C10H22 (P-1) was studied in CAM-B3LYP, where its theoretical lowest direct band-gap energy E_dir equals 11.37 eV. valentinite (Sb2O3) (-2.25% uniaxial strain along [001], other dimensions held) was studied in HSE06@PBE, where its theoretical lowest direct band-gap energy E_dir equals 2.715 eV. In experiments on unstrained Sb2O3 (orthorhombic, Pccn), the optical gap is 3.3 eV. cadmium zinc oxide (CdZn2O3) (P3m1) (+2.25% biaxial strain in the (10-10) plane) was studied in revPBE0, where its theoretical lowest direct band-gap energy E_dir equals 1.800 eV. Within HSE03+SOC, ZnSnGePAs (P1) (+2% biaxial strain in the (001) plane, other dimensions held) is found to have a theoretical lowest direct band-gap energy E_dir of 0.490 eV. C10H10Cl4N2Pt (C2/m) (at 2 GPa) was studied in HISS, where its theoretical lowest direct band-gap energy E_dir equals 2.638 eV. Within PBEsol, MgSnAs2O8 (C2/m) is found to have a theoretical lowest direct band-gap energy E_dir of 1.649 eV. lutetium thallium selenide (LuTlSe2) (R-3m) was studied in HSE06, where its theoretical lowest direct band-gap energy E_dir equals 2.517 eV. Within HSE12, C12H10Cl2HgN2O4 (P-1) is found to have a theoretical lowest direct band-gap energy E_dir of 3.860 eV.